First-principles data

cubic Mg in Im-3m, cubic / rSCAN (remark: doubtful: it includes the strain energy of another functional's geometry) / structural energy difference ΔE relative to the hcp phase 30.69 meV atom⁻¹
hcp Co in P63/mmc, hexagonal, input structure in space group P-3m1 / RPBE (remark: doubtful: it includes the strain energy of another functional's geometry) / structural energy difference ΔE relative to the hcp phase -0.030 meV atom⁻¹
body-centered cubic Ru / PET-OMat-S (machine-learned potential) / structural energy difference ΔE relative to the hcp phase 628.0 meV atom⁻¹
4H-Ag, input structure in space group P63/mmc / PBE (remark: doubtful: it includes the strain energy of another functional's geometry) / structural energy difference ΔE relative to the hcp phase -2.19 meV atom⁻¹